First-principles data

ordered Hg₀.₄Zn₀.₆Se(100) surface (space group Imm2), slab thickness = 8.2 Å by HSE => computed smallest direct gap 2.053 eV
CdZnS2 (space group I-42d), (110) surface, 6.0 Å film by HSE12s => computed smallest direct gap 3.158 eV
CaLaRh₄In₂ (space group P6̄m2) by r²SCAN => lattice constant a 4.550 Å, lattice constant c 9.108 Å, density 8.340 g/cm³, mean distance to the nearest neighbour 2.757 Å, shortest distance between two atoms 2.671 Å
MoMn₂Ga (space group Fm3̄m) by MACE-MPA-0 (machine-learned potential) => longitudinal speed of sound in a polycrystal 6.414 km/s, transverse speed of sound in a polycrystal 3.441 km/s, elastic Debye temperature 484.4 K
lapieite (CuNiSbS₃), (010)-oriented surface, slab thickness = 11.1 Å by r²SCAN => mean distance to the nearest neighbour 2.252 Å, distance between the film's outermost nuclei 9.627 Å, shortest distance between two atoms 2.114 Å
TaIr (space group Pmma) by r²SCAN => density of states within about 0.4 eV of the Fermi level 0.729 states/eV per atom
Ti₁₂Sn₃Pb (space group Imm2) by HSE (remark: doubtful: it includes the strain energy of another functional's geometry) => energy of mixing from Ti3Sn and Ti3Pb in the Cmcm structure 0.216 meV/atom
serrabrancaite (H₂MnPO₅), N dopant on an O site (next to 1 P), 1 of 20 replaced by GGA-PBEsol (remark: not the ground state) => substitution energy 3.84 eV
Ti₄NbGa₃(101) surface (space group I4/mcm), slab thickness = 4.5 Å by SevenNet-0 (machine-learned potential) => surface energy 1.58 J/m²
Mn₂IrRhCo₂Al₂ (space group P4̄m2), neutral Co-on-Al antisite, 32-site supercell, all Δμ = 0 relative to the elemental phases by r²SCAN => formation energy 1.70 eV
TiMnGaC (space group P-6m2), neutral Ti vacancy, 32-atom cell, from the pure elements by HSE (remark: doubtful: it includes the strain energy of another functional's geometry) => formation energy 3.92 eV
IrRhNi₂ (space group I4̄m2) by HSE => density of states within about 0.4 eV of the Fermi level 0.776 states/eV per atom
In₂GaP₂As (space group P3̄m1), Sn dopant on an As site, 1 of 4 replaced by r²SCAN => lattice constant a 3.828 Å, lattice constant c 9.722 Å, mean distance from the doped site to its 6 nearest neighbours 2.986 Å, change in volume per atom 2.302 %
TiV4Pt5 (space group P4/mmm) by r²SCAN => lattice constant a 2.704 Å, lattice constant c 19.46 Å, density 14.32 g/cm³, mean distance to the nearest neighbour 2.702 Å, shortest distance between two atoms 2.698 Å
Cd2ZnS2Te (space group P3m1), In substituting for Cd (next to 4 S), 1 in 8 by r²SCAN => lattice constant a 4.212 Å, lattice constant c 10.48 Å, mean distance from the doped site to its 4 nearest neighbours 2.554 Å, change in volume per atom 1.610 %
RuIr₄(100) surface (space group I4/m), slab thickness = 15.1 Å by MGGAC => density of states within about 0.2 eV of the Fermi level 1.063 states/eV per atom
LiVF6 (space group C2/m), neutral Li vacancy, 32-atom cell, from the pure elements by r²SCAN => formation energy 8.22 eV
CaLa₂Te₃(101̄0) surface (space group P3̄m1), slab thickness = 15.5 Å by r²SCAN => surface energy 0.95 J/m²
MgZn2-type KAg₂(101̄0) surface, slab thickness = 9.9 Å by HSE => work function 2.21 eV
CsMgBr3 (space group P63/mmc), (10-10) surface, 6.5 Å film by evGW0@r²SCAN (remark: doubtful) => computed smallest direct gap 7.685 eV
MgY₂S₃ (space group P3̄m1) by PET-OMAD-S (machine-learned potential) => elastic constant C44 64.25 GPa, Poisson's ratio (Hill average) 0.286, longitudinal speed of sound in a polycrystal 5.867 km/s, transverse speed of sound in a polycrystal 3.210 km/s, elastic Debye temperature 396.1 K
BSe (space group R3m), sheet, 4 layers by PBEsol+D3(BJ) => computed band gap 2.07 eV
Ti₆CoCu₅(010) surface (space group Cmm2), slab thickness = 12.9 Å by HSE => density of states within about 0.2 eV of the Fermi level 0.480 states/eV per atom
PbMn₂Br₆, Cl dopant on a Br site (next to 3 Mn) in a sheet, 1 of 18 replaced by r²SCAN+rVV10 => electron affinity 3.70 eV
PtPd3Bi8 (space group R-3), (0001) surface, 11.7 Å film by PET-OMAD-S (machine-learned potential) => surface energy 0.71 J/m²
Sc₂Zr₂Ti₃MnP₄ (space group Cmm2) by r²SCAN => density 5.034 g/cm³, mean distance to the nearest neighbour 2.629 Å, lattice constant a 7.416 Å, lattice constant b 7.431 Å, lattice constant c 14.24 Å, mean distance from Zr to its 5 nearest neighbours 2.675 Å
TiSiC₂ (space group P3m1) by AM05 => computed widest gap near the Fermi level 1.023 eV, computed gap between filled and empty levels 1.023 eV
W2Mo3 (space group I4/mmm), (110) surface, 8.9 Å film by MVS => computed band gap 0.00 eV
NbRhNi₄ (space group F4̄3m), neutral Nb-site vacancy, calculated in a cell of 24 atoms by GGA-PBEsol (remark: doubtful: two programs disagree under PBEsol) => net spin moment of the cell 0.097 μB
ordered ZrS₁.₇₅Se₀.₂₅ (space group Cm), 2D sheet, 1-layer-thick film by r²SCAN+D3(BJ) => computed band gap 1.37 eV
BaNiGe (space group Pnma) by r²SCAN => density of states within about 0.4 eV of the Fermi level 0.571 states/eV per atom
TiRu₃Al₂(101) surface (space group P4/mmm), slab thickness = 11.4 Å by r²SCAN => work function 4.20 eV